{"compound": "monoclinic HfO2", "space_group": "P21/c", "system": "C on O's site next to Sr on Hf's site, charge -1, spin 1/2, on the O site with 3 Hf at a mean 2.08 Å, about C1 symmetry, nucleus: O with 3 Hf at 2.04 to 2.15 Å, 2.71 Å from the atom with the most spin", "method": "r2SCAN on HSE06 geometries", "remark": "in a test radical the isotropic part was over 25% off the all-electron value", "isotropic ¹⁷O hyperfine constant A_iso [MHz]": -12.8, "uniaxial hyperfine constant b of the oxygen-17 nucleus (A∥ = a + 2b) [MHz]": -4.67}
{"compound": "alpha-Al2O3", "system": "Zn_Al–Si_Al, charge -1, spin 1/2, about C1 symmetry, nucleus: O with 3 Al at 1.79 to 1.91 Å, 2.36 Å from the atom with the most spin", "method": "DD-PBE0 on HSE06 geometries", "remark": "this charge is never the stable one", "isotropic ¹⁷O hyperfine constant A_iso [MHz]": -113, "uniaxial hyperfine constant b of the oxygen-17 nucleus (A∥ = a + 2b) [MHz]": -13.8, "nuclear quadrupole coupling constant of ¹⁷O [MHz]": 2.65, "atomic spin population (Voronoi partitioning) [electrons]": 0.100}
{"compound": "monoclinic ZrO2", "space_group": "P21/c", "system": "N on O's site next to Ti on Zr's site, charge 0, spin 1/2, on the O site with 3 Zr at a mean 2.09 Å, about C1 symmetry, nucleus: O with 1 Ti at 1.86 Å and 2 Zr at 2.15 to 2.22 Å, 2.66 Å from the atom with the most spin", "method": "DD-PBE0 on HSE06 geometries", "remark": "this charge is never the stable one", "isotropic ¹⁷O hyperfine constant A_iso [MHz]": -12.4, "uniaxial hyperfine constant b of the oxygen-17 nucleus (A∥ = a + 2b) [MHz]": -9.62, "nuclear quadrupole coupling constant of ¹⁷O [MHz]": -1.37, "atomic spin population (Voronoi partitioning) [electrons]": 0.059}
{"compound": "HfZrO4", "space_group": "Pc", "system": "point defect Ag_Hf, polar orthorhombic phase, Hf and Zr in alternate (001) planes, charge 0, spin 1/2, about C1 symmetry, nucleus: O with 1 Ag at 2.06 Å, 2 Zr at 2.15 to 2.31 Å and 1 Hf at 2.19 Å, 2.64 Å from the atom with the most spin", "method": "DD-PBE0 on HSE06 geometries", "isotropic ¹⁷O hyperfine constant A_iso [MHz]": -4.41, "uniaxial hyperfine constant b of the oxygen-17 nucleus (A∥ = a + 2b) [MHz]": -3.00, "nuclear quadrupole coupling constant of ¹⁷O [MHz]": -5.06, "atomic spin population (Voronoi partitioning) [electrons]": 0.015}